DFT results

amorphous InGaZnO4 (cooled at 270 K/ps), O atom (bonded to 2 In and 2 Ga at 1.99 to 2.16 Å), defect-free, quenched sample 3
functional: HSE06 on r²SCAN geometries
remark: such values missed their lab check; a learned potential made the glass
¹⁷O QCC (C_Q): 3.33 MHz